{"formula": "Cd2TeS", "sg": "R3m", "xc": "r²SCAN+rVV10", "m_e* (DOS) [m_e]": 0.11, "effective density of states in the conduction band at room temperature [cm^-3]": 9.7e+17, "E_CB2 − E_CB1 [eV]": 2.27, "hole mass [m_e]": 0.59, "valence band DOS mass [m_e]": 1.4, "effective density of states in the valence band at room temperature [cm^-3]": 4.2e+19}
{"formula": "(C₄H₈O₂S₂)(C₄H₆O₄)", "sg": "P-1", "xc": "r²SCAN+rVV10", "m_e* (DOS) [m_e]": 4.0, "effective density of states in the conduction band at room temperature [cm^-3]": 2e+20, "E_CB2 − E_CB1 [eV]": 0.41, "hole mass [m_e]": 9.8, "valence band DOS mass [m_e]": 14, "effective density of states in the valence band at room temperature [cm^-3]": 1.3e+21}